With ωB97M-V with measured sublimation enthalpies, we obtain for the reaction IrH(CO)4(g) + 4 H2O(g) → Ir(s) + 4 CO2(g) + 9/2 H2(g) (remark: this method missed its lab check) a reaction enthalpy ΔH at T = 298 K of -0.12 eV.
Calculations on the reaction Ta(CH3)3Cl2(g) + 2 SiH3N(CH3)2(g) → TaSi2(s) + 2 CH3NCH2(g) + 3/2 H2(g) + 3 CH4(g) + 2 HCl(g) with ωB97M(2) with measured sublimation enthalpies and rev-vdW-DF2's formation energy of the solid (remark: the same calculation in ωB97M-V missed its lab check) yield a reaction enthalpy ΔH at T = 298 K of 0.26 eV.
Calculations on the reaction MoBr4(g) + 2 HCHO(g) → Mo(s) + 2 CO(g) + 4 HBr(g) with ωB97M(2) with measured sublimation enthalpies (remark: the same calculation in ωB97M-V missed its lab check) yield a reaction enthalpy ΔH at T = 298 K of 0.14 eV.
Calculations on Ni(PF3)4(g) + 1/2 Si2H6(g) → NiSi(s) + 4 PF3(g) + 3/2 H2(g) with ωB97M-V with measured sublimation enthalpies and rev-vdW-DF2's formation energy of the solid (remark: this method missed its lab check) yield a reaction enthalpy ΔH at T = 298 K of -0.25 eV.
With ωB97M(2) with measured sublimation enthalpies and rev-vdW-DF2's formation energy of the solid, we obtain for the reaction Co(CO)3(NO)(g) + 2 SiH3N(CH3)2(g) → CoSi2(s) + 2 CH3NCH2(g) + 3 CO(g) + 4 H2(g) + NO(g) (remark: the same calculation in ωB97M-V missed its lab check) a reaction enthalpy ΔH at T = 298 K of 5.33 eV.
With ωB97M-V with measured sublimation enthalpies and rev-vdW-DF2's formation energy of the solid, we obtain for the reaction 2 Rh(acac)(CO)2(g) + 5 Al(CH3)3(g) → Rh2Al5(s) + 2 CH3CCC(CH3)O(g) + 13/2 C2H2(g) + 6 CO(g) + 17 H2(g) (acac: acetylacetonate) (remark: this method missed its lab check) a reaction enthalpy ΔH at T = 298 K of 21.57 eV.
Calculations on the reaction Ru(PhEt)(chd)(g) + 5/2 CH3OH(g) → Ru(s) + 7 C2H4(g) + 5/2 CO(g) (PhEt: ethylbenzene, chd: 1,3-cyclohexadiene) with ωB97M-V with measured sublimation enthalpies (remark: this method missed its lab check) yield a reaction enthalpy ΔH at T = 298 K of 3.81 eV.
Calculations on the reaction of gaseous WCl6 with 5 SiH2I2(g) to give solid WSi2, 3 SiCl2(g) and 10 HI(g) with ωB97M(2) with measured sublimation enthalpies and rev-vdW-DF2's formation energy of the solid (remark: the same calculation in ωB97M-V missed its lab check) yield a reaction enthalpy ΔH at T = 298 K of 5.35 eV.
Calculations on the reaction Rh(CH2CHCHCH2)Cp(g) + 5/6 chd(g) → Rh(s) + 3/2 C6H6(g) + CpH(g) + 4/3 H2(g) (chd: 1,3-cyclohexadiene) with CCSD(T) with measured sublimation enthalpies yield a reaction enthalpy ΔH at T = 298 K of -0.77 eV.
With CCSD(T) with measured sublimation enthalpies and rev-vdW-DF2's formation energy of the solid, we obtain for the reaction 3 Rh(CH2CHCH2)(CO)2(g) + 4 SiH3CH3(g) → Rh3Si4(s) + 13/3 CH3CHCH2(g) + 6 CO(g) + 13/2 H2(g) a reaction enthalpy ΔH at T = 298 K of -3.55 eV.
With ωB97M(2) with measured sublimation enthalpies and rev-vdW-DF2's formation energy of the solid, we obtain for the reaction Rh(CH2CHCH2)3(g) + 5/2 SiH2Cl2(g) → RhSi(s) + 3 CH3CHCH2(g) + 3/2 SiCl2(g) + 2 HCl(g) (remark: the same calculation in ωB97M-V missed its lab check) a reaction enthalpy ΔH at T = 298 K of 0.32 eV.
With ωB97M(2) with measured sublimation enthalpies and rev-vdW-DF2's formation energy of the solid, we obtain for the reaction 8 Al(CH3CH(CH2)CH3)3(g) + TaI5(g) → Al3Ta(s) + 5 Al(CH3CH(CH2)CH3)2I(g) + 14 CH3C(CH2)CH3(g) + 7 H2(g) (remark: the same calculation in ωB97M-V missed its lab check) a reaction enthalpy ΔH at T = 298 K of 5.88 eV.